RPBE//rev-vdW-DF2 predicts that the reaction Si2H6* + F* → SiH3SiH2* + HF* on Mo(111) (remark: the path may rise further; only an estimate, as no saddle converged; further bonds break past the saddle) has a reaction barrier referenced to the separately adsorbed reactants of 0.24 eV.
RPBE//rev-vdW-DF2 gives the reaction Ru(cymene)(tmm)* + O* → Ru(cyclo[C(C(CH3)2)CHCHC(CH3)CHCH])(tmm)* + OH* on Ru(0001) (cymene: p-cymene, tmm: trimethylenemethane) (remark: only an estimate, as no saddle converged) a reaction barrier referenced to the separately adsorbed reactants of 1.56 eV.
optB88-vdW//rev-vdW-DF2 predicts that the reaction Sc(Me-amd)* + H* → Sc* + HMe-amd* on Al/Sc-terminated Al3Sc(111) (HMe-amd: N,N'-dimethylacetamidine, Me-amd: N,N'-dimethylacetamidinate) (remark: the same calculation in rev-vdW-DF2 missed its lab check; the saddle is only one stage's, and another may be higher; the barrier may be too low, as DFT didn't follow the whole path; DFT didn't follow the whole path) has a reaction barrier referenced to the separately adsorbed reactants of 2.40 eV.
r2SCAN+rVV10//rev-vdW-DF2 gives the reaction H2* + F* → HF* + H* on Si-terminated hexagonal MoSi2(10-11) (remark: the same calculation in rev-vdW-DF2 missed its lab check; DFT didn't follow the whole path) a reaction barrier referenced to the separately adsorbed reactants of 1.32 eV.
rev-vdW-DF2 gives acac_ad + NH$_{3}$_ad → Hacac_ad + NH$_{2}$_ad on the (111) surface of Ni (Hacac: acetylacetone (enol), acac: acetylacetonate) (remark: this method missed its lab check) a reaction barrier referenced to the separately adsorbed reactants of 0.98 eV.
r2SCAN+rVV10//rev-vdW-DF2 gives the elementary step cyclo[C(CH)CHCHCHCH]* + O* -> cyclo[C(C)CHCHCHCH]* + OH* on the Ir(211) surface (remark: the same calculation in rev-vdW-DF2 missed its lab check) a reaction barrier referenced to the separately adsorbed reactants of 1.45 eV.
r2SCAN+rVV10//rev-vdW-DF2 predicts that the reaction SiH4* + Cl* → SiH3* + HCl* on Si-terminated PtSi(011) (axes b < a < c) (remark: the same calculation in rev-vdW-DF2 missed its lab check; a lower path, on which other bonds change too, may exist) has a reaction barrier referenced to the separately adsorbed reactants of 1.39 eV.
RPBE//rev-vdW-DF2 gives the surface reaction Si$_{2}$H$_{6}$(ads) + Cl(ads) → SiH$_{3}$SiH$_{2}$(ads) + HCl(ads) on Ni/Si-terminated NiSi(111) a reaction barrier referenced to the separately adsorbed reactants of 1.19 eV.